When SiH4 on Si-terminated tetragonal WSi2(112) with 14.5 preadsorbed Si atoms/nm² (in-plane cell area 1.24 nm²) is calculated with rev-vdW-DF2 (remark: the surface itself rearranges; the layer rearranges into a lower form than its reference; an adsorbed state may be short-lived; the search may have missed a lower arrangement of the layer), the d_max(Si-H) within the adsorbate is 1.50 angstrom.